First-principles data

Task: estimate the ωB97M-V/SMD//B3LYP-D4 with no outer waters result for [TiO(OH)3]- in aqueous media (four-coordinate tetrahedral, total spin 0).
Answer: Ti charge in Knizia's intrinsic atomic orbital scheme 1.40 e, IAO charge q(O) of the oxo group -0.86 e, average intrinsic atomic orbital (IAO) charge per OH ligand -0.51 e and partial charge on the most positive H atom from intrinsic atomic orbital analysis 0.395 e

Q: What does ωB97M-V/SMD//B3LYP-D4 with no outer waters give for the aqueous species TiO(C2H4NO2)(OH)3(H2O)²⁻ (distorted octahedral, singlet, ligand bound by 1 amine N; ligand, in any protonation state: glycinate)?
A: The Ti charge in Knizia's intrinsic atomic orbital scheme is 1.35 e, the intrinsic atomic orbital charge on the glycinate ligand is -0.74 e, the average intrinsic atomic orbital (IAO) charge per OH ligand is -0.58 e, the IAO charge q(O) of the oxo group is -0.84 e, the IAO charge on the water ligand is -0.02 e and the partial charge on the most positive H atom from intrinsic atomic orbital analysis is 0.404 e.

Task: estimate the ωB97M-V/SMD//B3LYP-D4 with no outer waters result for Ti(OH)(H2O)5²⁺ (aq) (six-coordinate octahedral, total spin 1/2).
Answer: Ti charge in Knizia's intrinsic atomic orbital scheme 1.42 e, IAO charge on the hydroxide ligand -0.36 e, mean IAO fragment charge per aquo ligand 0.19 e, partial charge on the most positive H atom from intrinsic atomic orbital analysis 0.445 e and integrated spin density on Ti 1.01

Q: What does ωB97M-V/SMD//B3LYP-D4 with no outer waters give for [TiF7]3- (solvent: water) (singlet complex with a pentagonal-bipyramidal structure)?
A: The Ti charge in Knizia's intrinsic atomic orbital scheme is 1.68 e and the average IAO charge per F ligand is -0.67 e.

Task: estimate the ωB97M-V/SMD//B3LYP-D4 with no outer waters result for [TiOCl(H2O)4]+ in water (distorted coordination octahedron, total spin 0).
Answer: Ti charge in Knizia's intrinsic atomic orbital scheme 1.34 e, IAO charge on the Cl ligand -0.51 e, mean IAO fragment charge per aquo ligand 0.19 e, IAO charge q(O) of the oxo group -0.57 e and partial charge on the most positive H atom from intrinsic atomic orbital analysis 0.452 e

Task: estimate the ωB97M-V/SMD//B3LYP-D4 with no outer waters result for the aqueous [TiO(C4H2O4)(H2O)3] complex (distorted octahedral, singlet, ligand bound by 2 carboxyl O; ligand, in any protonation state: maleate).
Answer: Ti charge in Knizia's intrinsic atomic orbital scheme 1.41 e, intrinsic atomic orbital charge on the maleate ligand -1.26 e, IAO charge q(O) of the oxo group -0.62 e, mean IAO fragment charge per aquo ligand 0.16 e and partial charge on the most positive H atom from intrinsic atomic orbital analysis 0.448 e

Task: estimate the ωB97M-V/SMD//B3LYP-D4 with no outer waters result for the aqueous species TiOF3(OH)²⁻ (distorted square pyramidal, S = 0).
Answer: Ti charge in Knizia's intrinsic atomic orbital scheme 1.48 e, average IAO charge per F ligand -0.66 e, IAO charge on the hydroxide ligand -0.61 e, IAO charge q(O) of the oxo group -0.88 e and partial charge on the most positive H atom from intrinsic atomic orbital analysis 0.373 e

Task: estimate the ωB97M-V/SMD//B3LYP-D4 with no outer waters result for the aqueous [TiO(HPO4)(H2O)4] complex (distorted octahedral, singlet, ligand bound by 1 phosphoryl O, protonated at phosphoryl O; ligand, in any protonation state: phosphate).
Answer: Ti charge in Knizia's intrinsic atomic orbital scheme 1.41 e, HPO4 ligand charge (IAO) -1.36 e, mean IAO fragment charge per aquo ligand 0.15 e, IAO charge q(O) of the oxo group -0.64 e and partial charge on the most positive H atom from intrinsic atomic orbital analysis 0.451 e

Q: What does ωB97M-V/SMD//B3LYP-D4 with no outer waters give for the aqueous [Ti(C7H4O3)(OH)2(H2O)2] complex (distorted octahedral, singlet, ligand bound by 1 carboxyl O and 1 phenolic O; ligand, in any protonation state: salicylate)?
A: The Ti charge in Knizia's intrinsic atomic orbital scheme is 1.48 e, the intrinsic atomic orbital charge on the salicylate ligand is -1.11 e, the mean IAO fragment charge per aquo ligand is 0.16 e, the average intrinsic atomic orbital (IAO) charge per OH ligand is -0.35 e and the partial charge on the most positive H atom from intrinsic atomic orbital analysis is 0.442 e.

Q: What does ωB97M-V/SMD//B3LYP-D4 with no outer waters give for the aqueous [TiO(H3SiO4)2(H2O)3] complex (distorted octahedral, singlet, ligand bound by 2 O, protonated at O ×6; ligand, in any protonation state: silicate)?
A: The Ti charge in Knizia's intrinsic atomic orbital scheme is 1.39 e, the IAO fragment charge averaged over the H3SiO4 ligands is -0.53 e, the mean IAO fragment charge per aquo ligand is 0.13 e, the IAO charge q(O) of the oxo group is -0.70 e and the partial charge on the most positive H atom from intrinsic atomic orbital analysis is 0.442 e.